First-principles data

Task: estimate the rev-vdW-DF2 result for the reaction AlI3* → AlI2* + I* on Al-terminated θ-CuAl2(001) precovered with 15.7 Al per nm² (1.46 nm² cell).
Answer: d_TS(Al-I), breaking bond 3.48 Å, absolute value of the transition-state imaginary frequency, frozen slab 25 cm^-1, total net Bader charge of the adsorbed species in the TS geometry -1.17 e and E_ZPE(TS) − E_ZPE(IS) -0.01 eV

Q: What does rev-vdW-DF2 give for AlI₂* → AlI* + I* over the clean Al-terminated D023-ZrAl₃(110) surface?
A: The d_TS(Al-I), breaking bond is 3.10 Å, the absolute value of the transition-state imaginary frequency, frozen slab is 31 cm^-1, the total net Bader charge of the adsorbed species in the TS geometry is -0.79 e and the E_ZPE(TS) − E_ZPE(IS) is -0.01 eV.